{"compound": "Ni(acac)2 adsorbed on Al/Ni-terminated NiAl(110)", "system": "acac: acetylacetonate", "method": "rev-vdW-DF2", "shortest nickel-nickel bond from adsorbate to surface [Å]": 2.56, "shortest Ni–Al bond length between adsorbate and surface [Å]": 2.71, "shortest O–Al bond length between adsorbate and surface [Å]": 1.89, "longest C-C bond length in the adsorbate [Å]": 1.51, "longest intra-adsorbate Ni-O bond length [Å]": 2.04, "longest intra-adsorbate C-O bond length [Å]": 1.33}